Calculated properties

The (101) surface of FeAl3 in P42/mnm (ending in Al over Al and Al, from the bulk band edges) was studied in HSE06, where its electron affinity equals 3.53 eV.

H$_{i}$ in perovskite barium zirconium sulfide (in the growth that favours it most) was studied in r2SCAN+rVV10 with HSE06 band edges, where its formation energy with Fermi level at valence band top (charge +1) equals -0.27 eV, its formation energy with Fermi level at valence band top (charge 0) equals 1.54 eV and its formation energy with Fermi level at valence band top (charge -1) equals 3.88 eV.

V migration by the interstitial mechanism in ZnO in P63mc (wurtzite, charge +2, unpaired electrons: 3) was studied in HSE06 (remark: In r2SCAN a form with the displaced host atom further from the guest, or the host further rearranged, lies up to 0.2 eV below the lowest compact form; At the lowest form or the saddle a carrier is only weakly bound, and spreads over much of the supercell), where its migration barrier (within the (0 0 1) plane) equals 1.11 eV.

Within HSE06, the (001) face of AgBaLaS$_3$ in #63 (terminated by a half-occupied layer of BaAgS, with S beneath, from the bulk band edges) is found to have an electron affinity of 2.66 eV.

Within r²SCAN, the Ag–Pd exchange defect in Ag$_3$MnPd$_{12}$ in #123 (charge: 0) is found to have an energy to exchange two nearby atoms of -0.05 eV.

The (01-1) face of AgLaO$_8$Se$_2$ in #2 (O-terminated, with a half-occupied layer of O, LaSe and O beneath, from the bulk band edges) was studied in HSE06, where its ionization energy equals 7.57 eV.

Within r2SCAN+U, the (31-2) face of Mg$_4$MnO$_5$ in #12 (Mg$_4$MnO$_5$-terminated, with Mg$_4$MnO$_5$ beneath, from the bulk band edges) is found to have an ionization energy of 3.73 eV.

Within r2SCAN with HSE06 band edges, Zr$_{Bi}$ in Bi$_2$(SeO$_3$)$_3$ (bismuth selenite) in #14 (site 4e at 0.33 0.13 0.69, in the growth that favours it most) (remark: further charges may be stable) is found to have a formation energy with Fermi level in mid gap of 1.11 eV.

The (11-20) face of B$_4$Ir$_3$Sc in #176 (terminated by a half-occupied layer of B, with Sc$_2$B$_2$ beneath) was studied in r²SCAN, where its work function equals 3.67 eV.

Within r2SCAN+rVV10, La2PbAt2 in P-3m1 is found to have a volume of 42.1 Å³ per atom.

Eu$_{Ca}$ in titanite-type CaGe$_2$O$_5$ in #15 was studied in r2SCAN with HSE06 band edges, where its unpaired electrons (charge +1) equals 6 and its unpaired electrons (charge 0) equals 7.

N on S's site in InS in R3m (site 3a at 0 0 0.29) was studied in r2SCAN+rVV10 with HSE06 band edges, where its transition level above valence band (0/-1) equals 0.70 eV and its transition level below conduction band (0/-1) equals 0.96 eV.